DFT results

Calculations on a Zn atom (bonded to 4 O; 2.67 Å from the defect) at an O vacancy holding one H (charge +1; as H on metal; the missing O was bonded to 1 In and 2 Zn; nearest metals In at 1.8 Å, Zn at 2.1 Å, Zn at 2.7 Å, In at 3.6 Å and In at 3.6 Å) in a-InZnO (In:Zn = 5:1) with r²SCAN (remark: not checked against measurements; a learned potential made the glass; without the cell's charged background, about 0.2 eV higher per unit of positive charge; with the core hole its sign may differ) yield an initial-state Zn 1s binding-energy shift (relative to its element's mean in the defect-free film) of 0.41 eV and an initial-state Zn 1s binding-energy shift (relative to the same atom without the defect) of 0.50 eV.

Calculations on a Zn atom (bonded to 3 O; 2.56 Å from the defect) at an O vacancy (charge +2; the missing O was bonded to 2 In and 1 Zn; nearest metals In at 2.5 Å, Zn at 2.6 Å, In at 2.7 Å, Ga at 3.3 Å and Ga at 3.6 Å) in amorphous InGaZnO4 with a low mass density of 4.75 g cm⁻³ with r²SCAN (remark: not checked against measurements; a learned potential made the glass; the structure isn't a minimum in HSE06; includes a lasting rearrangement of the glass; without the cell's charged background, about 0.2 eV higher per unit of positive charge; with the core hole its sign may differ) yield an initial-state Zn 1s binding-energy shift (relative to its element's mean in the defect-free film) of 0.91 eV and an initial-state Zn 1s binding-energy shift (relative to the same atom without the defect) of 0.38 eV.

With r²SCAN, we obtain for a Zn atom (bonded to 4 O; to 5 O without the defect; 3.72 Å from the defect) at an O vacancy (charge +2; the missing O was bonded to 2 In and 2 Zn; nearest metals In at 2.2 Å, Zn at 2.5 Å, Zn at 2.5 Å, In at 2.7 Å and In at 3.2 Å) in a-InZnO (In:Zn = 1:3) (remark: not checked against measurements; a learned potential made the glass; without the cell's charged background, about 0.2 eV higher per unit of positive charge; with the core hole its sign may differ) an initial-state Zn 1s binding-energy shift (relative to its element's mean in the defect-free film) of -0.17 eV and an initial-state Zn 1s binding-energy shift (relative to the same atom without the defect) of -0.17 eV.

With r²SCAN, we obtain for a Zn atom (bonded to 5 O; to 4 O without the defect; 2.64 Å from the defect) at interstitial H (charge +1; as a hydroxyl; nearest metals Zn at 2.5 Å, In at 2.6 Å, In at 2.6 Å, Zn at 2.6 Å and Zn at 2.9 Å) in amorphous In-Zn oxide (In:Zn = 1:1) (remark: not checked against measurements; a learned potential made the glass; includes a lasting rearrangement of the glass; without the cell's charged background, about 0.2 eV higher per unit of positive charge; with the core hole its sign may differ) an initial-state Zn 1s binding-energy shift (relative to its element's mean in the defect-free film) of 0.13 eV and an initial-state Zn 1s binding-energy shift (relative to the same atom without the defect) of 0.07 eV.

With r²SCAN, we obtain for a Zn atom (bonded to 4 O; 3.76 Å from the defect) at an O vacancy (charge 0; the missing O was bonded to 1 Ga and 2 Zn; nearest metals Ga at 1.4 Å, Zn at 1.6 Å, Zn at 2.2 Å, Ga at 3.1 Å and Ga at 3.5 Å) in a-GaZnO (Ga:Zn = 1:1) (remark: not checked against measurements; a learned potential made the glass; with the core hole its sign may differ) an initial-state Zn 1s binding-energy shift (relative to its element's mean in the defect-free film) of 0.33 eV and an initial-state Zn 1s binding-energy shift (relative to the same atom without the defect) of -0.09 eV.

Calculations on a Zn atom (bonded to 4 O; 2.48 Å from the defect) at interstitial H (charge -1; as a hydroxyl; nearest metals Zn at 2.5 Å, Zn at 2.5 Å, Zn at 2.5 Å, Ga at 3.2 Å and Ga at 3.2 Å) in amorphous 1:2:1 indium-gallium-zinc oxide with r²SCAN (remark: not checked against measurements; a learned potential made the glass; metals trap two of the electrons, and in HSE06 such forms are almost never as stable as charge +1; includes a lasting rearrangement of the glass; without the cell's charged background, about 0.2 eV higher per unit of positive charge; with the core hole its sign may differ) yield an initial-state Zn 1s binding-energy shift (relative to its element's mean in the defect-free film) of 0.06 eV and an initial-state Zn 1s binding-energy shift (relative to the same atom without the defect) of 0.30 eV.

Calculations on a Zn atom (bonded to 5 O; 3.75 Å from the defect) at interstitial H (charge -1; as H on metal; nearest metals In at 1.8 Å, Zn at 2.3 Å, In at 2.8 Å, Zn at 3.0 Å and Zn at 3.1 Å) in amorphous In-Ga-Zn oxide (In:Ga:Zn = 4:2:3) with r²SCAN (remark: not checked against measurements; a learned potential made the glass; usually not the lowest form at this charge; without the cell's charged background, about 0.2 eV higher per unit of positive charge; with the core hole its sign may differ) yield an initial-state Zn 1s binding-energy shift (relative to its element's mean in the defect-free film) of -0.14 eV and an initial-state Zn 1s binding-energy shift (relative to the same atom without the defect) of -0.01 eV.

With r²SCAN, we obtain for a Zn atom (bonded to 4 O; 3.56 Å from the defect) at an O vacancy (charge +2; the missing O was bonded to 4 Zn; nearest metals Zn at 1.9 Å, Zn at 2.3 Å, Zn at 2.3 Å, Zn at 2.6 Å and Zn at 3.1 Å) in a-InZnO (In:Zn = 1:5) (remark: not checked against measurements; a learned potential made the glass; without the cell's charged background, about 0.2 eV higher per unit of positive charge; with the core hole its sign may differ) an initial-state Zn 1s binding-energy shift (relative to its element's mean in the defect-free film) of -0.29 eV and an initial-state Zn 1s binding-energy shift (relative to the same atom without the defect) of -0.14 eV.

With r²SCAN, we obtain for a Zn atom (bonded to 4 O; 3.95 Å from the defect) at an O vacancy holding two H (charge 0; as two H on metals; the missing O was bonded to 1 Ga and 3 Zn; nearest metals Zn at 1.6 Å, Ga at 1.9 Å, Zn at 1.9 Å, Zn at 3.0 Å and Zn at 3.2 Å) in a-GaZnO (Ga:Zn = 1:2) (remark: not checked against measurements; a learned potential made the glass; with the core hole its sign may differ) an initial-state Zn 1s binding-energy shift (relative to its element's mean in the defect-free film) of -0.23 eV and an initial-state Zn 1s binding-energy shift (relative to the same atom without the defect) of -0.06 eV.

With r²SCAN, we obtain for a Zn atom (bonded to 5 O; to 4 O without the defect; 2.60 Å from the defect) at interstitial H (charge -1; as a hydroxyl; nearest metals Zn at 2.4 Å, Zn at 2.6 Å, Zn at 2.6 Å, Ga at 2.7 Å and In at 2.7 Å) in amorphous 1:1:4 indium-gallium-zinc oxide (remark: not checked against measurements; a learned potential made the glass; the structure isn't a minimum in HSE06; it may ionize in a larger cell; metals trap two of the electrons, and in HSE06 such forms are almost never as stable as charge +1; without the cell's charged background, about 0.2 eV higher per unit of positive charge; with the core hole its sign may differ) an initial-state Zn 1s binding-energy shift (relative to its element's mean in the defect-free film) of -0.06 eV and an initial-state Zn 1s binding-energy shift (relative to the same atom without the defect) of -0.45 eV.

With r²SCAN, we obtain for a Zn atom (bonded to 4 O; to 5 O without the defect; 2.42 Å from the defect) at an O vacancy (charge +2; the missing O was bonded to 1 In and 3 Zn; nearest metals Zn at 1.8 Å, Zn at 2.4 Å, Zn at 2.5 Å, Zn at 2.9 Å and In at 3.2 Å) in amorphous 5:1:6 indium-gallium-zinc oxide (remark: not checked against measurements; a learned potential made the glass; without the cell's charged background, about 0.2 eV higher per unit of positive charge; with the core hole its sign may differ) an initial-state Zn 1s binding-energy shift (relative to its element's mean in the defect-free film) of 0.12 eV and an initial-state Zn 1s binding-energy shift (relative to the same atom without the defect) of -0.10 eV.

With r²SCAN, we obtain for a Zn atom (bonded to 4 O; 3.03 Å from the defect) at an O vacancy (charge +2; the missing O was bonded to 2 Ga and 1 Zn; nearest metals Ga at 1.8 Å, Zn at 2.0 Å, Ga at 2.7 Å, Zn at 3.0 Å and Zn at 3.5 Å) in amorphous In-Ga-Zn oxide (In:Ga:Zn = 1:3:6) (remark: not checked against measurements; a learned potential made the glass; includes a lasting rearrangement of the glass; without the cell's charged background, about 0.2 eV higher per unit of positive charge; with the core hole its sign may differ) an initial-state Zn 1s binding-energy shift (relative to its element's mean in the defect-free film) of 0.22 eV and an initial-state Zn 1s binding-energy shift (relative to the same atom without the defect) of 0.16 eV.